Simulation summary

Al<sub>3</sub>PAsSb (010) surface [Cm], 8.2 Å film
functional: DFT-PBEsol
average nearest-neighbor distance ⟨d<sub>NN</sub>⟩: 2.415 angstrom
separation of the film's two opposite outermost atomic planes: 6.998 angstrom
minimum interatomic distance: 2.326 angstrom

Al<sub>3</sub>P<sub>2</sub>As (11-20) surface [P3m1], 3.9 Å film
functional: PET-MAD-S 1.6 (machine-learned potential)
surface energy per unit area: 0.74 J m-2

ZrSiO4 [I41/amd], (110) surface, 7.0 Å film
functional: DFT (LDA)
surface energy per unit area: 1.53 J m-2

HfNbCN [R3m], under +1.5% of biaxial strain in the (0001) plane
functional: DFT-PBEsol
unit-cell parameter a: 3.211 angstrom
unit-cell parameter c: 15.41 angstrom